Computed values

Q: What does r2SCAN+rVV10 give for SrB6O10 (Cc)?
A: The magnetic moment per atom is 0.00 Bohr magnetons per atom.

Task: estimate the r2SCAN+rVV10 result for KSnClF2 (P21/m).
Answer: magnetic moment per atom 0.00 Bohr magnetons per atom

Q: What does r²SCAN give for Mg₄PdAg₂Bi (P4/mmm)?
A: The magnetic moment per atom is 0.00 Bohr magnetons per atom.

Task: estimate the r2SCAN+rVV10 result for Tl₂BrCl (R3̄m).
Answer: magnetic moment per atom 0.00 Bohr magnetons per atom

Task: estimate the r²SCAN result for Li₃(CN₂)(N₃) (Cmme).
Answer: magnetic moment per atom 0.00 Bohr magnetons per atom

Task: estimate the HSE06 result for KBiOSe (P4/nmm).
Answer: magnetic moment per atom 0.00 Bohr magnetons per atom

Q: What does r2SCAN+rVV10 give for FrGeCl3 (Cmc21)?
A: The magnetic moment per atom is 0.00 Bohr magnetons per atom.

Task: estimate the vdW-DF-cx result for HgTaS₂ (P6̄m2).
Answer: magnetic moment per atom 0.00 Bohr magnetons per atom

Q: What does r²SCAN give for Na₂BaSn (Pmmn)?
A: The magnetic moment per atom is 0.00 Bohr magnetons per atom.

Task: estimate the r²SCAN result for LuNiSi3 (Cmmm).
Answer: magnetic moment per atom 0.00 Bohr magnetons per atom

Task: estimate the r²SCAN result for LiCaFeN₂ (P2₁/c).
Answer: magnetic moment per atom 0.00 Bohr magnetons per atom

Task: estimate the r²SCAN result for Rb₅Lu₃F₁₄ (P4/mnc).
Answer: magnetic moment per atom 0.00 Bohr magnetons per atom

Task: estimate the r2SCAN+U result for Li3MoF6 (P21/c) (remark: the magnetic order is undecided).
Answer: magnetic moment per atom 0.30 Bohr magnetons per atom

Task: estimate the HSE06 result for TlLaO₂ (R3̄m).
Answer: magnetic moment per atom 0.00 Bohr magnetons per atom

Task: estimate the PBE result for Ag₃SeI (Cc).
Answer: magnetic moment per atom 0.00 Bohr magnetons per atom

Q: What does rev-vdW-DF2 give for SrCdSi (P4/nmm)?
A: The magnetic moment per atom is 0.00 Bohr magnetons per atom.

Task: estimate the r²SCAN result for WC-type ReC.
Answer: magnetic moment per atom 0.00 Bohr magnetons per atom

Q: What does r²SCAN give for RbInO₂ (I4̄2d)?
A: The magnetic moment per atom is 0.00 Bohr magnetons per atom.

Q: What does rev-vdW-DF2 give for BiHf₄Te₃ (P6̄m2)?
A: The magnetic moment per atom is 0.00 Bohr magnetons per atom.

Q: What does HSE06 give for RbZn₂SbTe (I4mm)?
A: The magnetic moment per atom is 0.00 Bohr magnetons per atom.

Task: estimate the r²SCAN result for CePtN (P4/nmm).
Answer: magnetic moment per atom 0.00 Bohr magnetons per atom

Task: estimate the PBEsol result for MgRh₄Ir₄ (I4/mmm).
Answer: magnetic moment per atom 0.00 Bohr magnetons per atom

Q: What does r²SCAN give for LuAgSe₂ (R3̄m)?
A: The magnetic moment per atom is 0.00 Bohr magnetons per atom.

Q: What does r2SCAN+rVV10 give for BiInSe₂I (R3m)?
A: The magnetic moment per atom is 0.00 Bohr magnetons per atom.

Q: What does r²SCAN give for NaLiZnS2 (P3m1)?
A: The magnetic moment per atom is 0.00 Bohr magnetons per atom.

Q: What does r2SCAN+rVV10 give for Nb₂TeSI₂ (Imm2)?
A: The magnetic moment per atom is 0.00 Bohr magnetons per atom.

Q: What does r2SCAN+rVV10 give for YCuOSe (P4/nmm)?
A: The magnetic moment per atom is 0.00 Bohr magnetons per atom.

Q: What does r²SCAN give for RbAgBi₂O₄ (P3̄m1)?
A: The magnetic moment per atom is 0.00 Bohr magnetons per atom.

Task: estimate the r2SCAN+rVV10 result for Sc4Ru3Cl2 (I4/mmm).
Answer: magnetic moment per atom 0.00 Bohr magnetons per atom

Task: estimate the PBEsol result for PdCu₄Al₂ (R3̄m).
Answer: magnetic moment per atom 0.00 Bohr magnetons per atom

Q: What does r²SCAN give for CsZnAs (Imma)?
A: The magnetic moment per atom is 0.00 Bohr magnetons per atom.

Task: estimate the r²SCAN result for Si₂N₂Te (Cmc2₁).
Answer: magnetic moment per atom 0.00 Bohr magnetons per atom